Computed values

scandium zirconium nitride ScZr₂N₃ (space group Immm) | DFT-LDA | electronic density of states near the Fermi level (within about 0.2 eV): 0.267 states/eV per atom
tantalum fluoride TaF₄ (space group I4/mmm), (001) in-plane biaxial strain of -3% | DFT-LDA | electronic density of states near the Fermi level (within about 0.2 eV): 0.504 states/eV per atom | energy relative to the unstrained structure: 33.70 meV/atom | average of the two in-plane principal stresses (tension taken as positive): -15.21 GPa
Nb-Ag-Co-Ni compound NbAgCo₃Ni (space group R3m), biaxially strained by +1.5% in the (0001) plane, cell otherwise fixed | DFT (PBEsol) | electronic density of states near the Fermi level (within about 0.2 eV): 1.105 states/eV per atom | spin polarization near EF: -46.35 % | maximum local spin moment: 0.955 μ_B | energy relative to the unstrained structure: 8.958 meV/atom | average of the two in-plane principal stresses (tension taken as positive): 7.395 GPa
indium telluride In₃Te₄ (space group R3̄m) | HISS+SOC | electronic density of states near the Fermi level (within about 0.2 eV): 0.173 states/eV per atom
Cd3Zr (space group P4/mmm) | DFT (PBEsol) | electronic density of states near the Fermi level (within about 0.2 eV): 0.455 states/eV per atom | mean magnitude of the group velocity on the Fermi surface: 6.455 10⁵ m/s | intraband plasma frequency ωp (isotropic average): 5.353 eV | intraband plasma frequency ωp (E ∥ ab): 5.831 eV | c-axis Drude plasma frequency: 4.239 eV | ⟨ρλ⟩ (orientational average): 12.86 10⁻¹⁶ Ω m²
Ta-Mo-W compound TaMoW₂ (space group Fm3̄m) | DFT (PBEsol) (remark: doubtful) | electronic density of states near the Fermi level (within about 0.2 eV): 0.380 states/eV per atom
Nb-Ni-Ga compound NbNi₆Ga (space group P4/mmm) | DFT-LDA | electronic density of states near the Fermi level (within about 0.2 eV): 0.208 states/eV per atom
PdNb₂S₄Se₂ (space group C2/m) | vdW-DF-cx | electronic density of states near the Fermi level (within about 0.2 eV): 0.171 states/eV per atom